First-principles data

HSE12s predicts that NiTiHf [Pnma] (remark: doubtful: the average over energy may be far from the value at the Fermi level itself, and can even change the other way) has a density of states within about 0.4 eV of the Fermi energy of 0.457 states/eV per atom.